Calculated properties

* Ti$_2$VMoC$_4$(11$\bar{2}$0) (R3m, No. 160), 7.5 Å film: HSE12s (remark: doubtful: it includes the strain energy of another functional's geometry) surface energy σ 3.31 J m-2
* Ti$_4$SnC$_2$P (P$\bar{6}$m2, No. 187), tungsten replacing titanium (site 2 of 2), 1 in 16: r2SCAN+SOC (remark: doubtful: it includes the strain energy of another functional's geometry) substitution energy 1.65 eV
* GaAl$_2$Sb$_3$ (Cc, No. 9), mercury replacing gallium, 1 in 6: HSE06 calculated largest energy gap near the Fermi level 1.333 eV, calculated gap between the highest occupied and lowest unoccupied levels 0.000 eV
* InAlPSb (P21/m), neutral P-on-Sb antisite, 32-atom cell: LDA electronic DOS in a window of about ±0.4 eV centered on the Fermi energy 0.314 states/eV per atom
* Lu$_2$ScAlO$_6$ (R3, No. 146), neutral vacancy on the lutetium sublattice (site 1 of 2), 40-atom cell: LDA total magnetic moment per cell 3 Bohr magnetons, maximum local spin moment 0.257 Bohr magnetons
* TaNb$_2$Ru$_5$(100) (Pbam, No. 55), 5.4 Å film: HSE06 (remark: doubtful: it includes the strain energy of another functional's geometry) surface energy σ 3.14 J m-2
* LaCu4Si2 (P2/m): r2SCAN volume per atom 15.5 Å3/atom
* La$_5$FeAg$_2$(010) (Pbam, No. 55), 12.2 Å film: HISS (remark: doubtful: it includes the strain energy of another functional's geometry) surface energy σ 0.59 J m-2
* ScHf$_2$Si$_2$(100) (P4/mbm, No. 127), 3.5 Å film: TM electronic DOS in a window of about ±0.2 eV centered on the Fermi energy 1.366 states/eV per atom
* Mn$_3$V$_9$Si$_4$ (Pm$\bar{3}$m, No. 221): r2SCAN (remark: doubtful) E$_f$ -0.22 eV/atom
* ScZrCoSi$_2$(010) (C2/m, No. 12), 7.7 Å film: r2SCAN electronic DOS in a window of about ±0.2 eV centered on the Fermi energy 0.787 states/eV per atom
* NbV3B4 (Cm): PET-MAD-S 1.6 (machine-learned potential) isotropic shear modulus μ (Hill approximation) 207.7 GPa, E$_{Hill}$ 483.4 GPa, Γ-point frequency of the computational cell's topmost phonon branch 755.9 cm⁻¹, alloy formation enthalpy from the Cmcm parent compounds NbB and VB 61.56 meV per atom, Poisson's ratio (Voigt–Reuss–Hill average) 0.164, polycrystalline longitudinal elastic wave velocity v$_l$ 9.127 km s⁻¹
* Ba$_2$SrAlO (P4/mmm, No. 123): PBEsol volume per atom 29.7 Å3/atom
* Y$_2$VAsO$_8$ (I$\bar{4}$m2, No. 119): rSCAN directional harmonic mean hole mass ⟨1/m$_h$*⟩⁻¹ 3.877 m_0
* InAl$_5$N$_3$As$_3$ (Cm, No. 8), neutral aluminum antisite on the arsenic site (site 2 of 3), 36-atom cell, from the pure elements: PET-OMAD-S (machine-learned potential) defect formation energy 1.89 eV
* Al$_6$BAs$_7$ (R3m, No. 160): HSE06 calculated largest energy gap near the Fermi level 1.076 eV, calculated gap between the highest occupied and lowest unoccupied levels 1.076 eV
* CoCu$_6$Al(11$\bar{2}$0) (R$\bar{3}$m, No. 166), 4.0 Å film: r2SCAN E$_{vac}$ − E$_F$ 4.63 eV
* Sc3ZrSb2 (P-4m2): MVS electronic DOS in a window of about ±0.4 eV centered on the Fermi energy 0.764 states/eV per atom
* MgRuO$_4$ (I4$_1$/a, No. 88): HSE06 (remark: doubtful: it includes the strain energy of another functional's geometry) E$_f$ -1.30 eV/atom
* MgSc$_2$Co(110) (P4/mmm, No. 123), 6.6 Å film: PET-OMat-S (machine-learned potential) surface energy σ 1.08 J m-2
* NbMnPd$_{14}$ (P4/mmm, No. 123), neutral vacancy on the palladium sublattice (site 2 of 5), 32-atom cell: r2SCAN average outward breathing displacement of the defect's nearest neighbours -0.018 Å, greatest distance moved by any host atom 0.031 Å
* In2Al4N3P3 (P3m1), Ge substituting for Al (site 4 of 4), 1 in 12: r2SCAN+rVV10 calculated gap between the highest occupied and lowest unoccupied levels 0.000 eV
* Y$_6$MoO$_{12}$ (R$\bar{3}$, No. 148), selenium replacing oxygen (next to 4 Y), 1 in 36: r2SCAN a 9.836 Å, lattice constant c 9.382 Å, avg. dopant–NN distance (4 neighbors) 2.666 Å, per-atom volume change ΔV/V$_0$ 2.899 %
* InAl$_2$P$_2$As(10$\bar{1}$0) (P6$_3$mc, No. 186), 10.4 Å film: PBEsol+D3 VBM depth below vacuum 4.85 eV